We ran HISS on a C–H defect pair (C_O–H_i) in monoclinic HfO2 (O sublattice position coordinated by 3 Hf atoms, mean separation 2.08 Å, total spin magnetization 0 μB (charge state +3), 1 μB (charge state +2), metastable state of the +3 defect) (remark: it has rearranged away from the named sites; one charge is never the lowest (negative U); the carrier changes its orbital on the way; one vibration describes it poorly; the host also self-traps holes; from an extrapolated curve; such barriers missed their lab check, and real ones can be far lower) and found that its Marcus capture barrier (hole capture at charge +2) is 0.01 eV.